{"compound": "MgO", "space_group": "Fm-3m", "system": "Li on Mg's site next to N on O's site, charge 0, spin 1, about C2v symmetry, nucleus: Mg with 5 O at 2.00 to 2.09 Å and 1 N at 2.25 Å, 2.25 Å from the atom with the most spin", "method": "r²SCAN on HSE06 geometries", "remark": "the isotropic part lacks core polarization", "isotropic ²⁵Mg hyperfine coupling a [MHz]": 0.69, "axial ²⁵Mg hyperfine coupling b (A∥ = a + 2b) [MHz]": -0.79}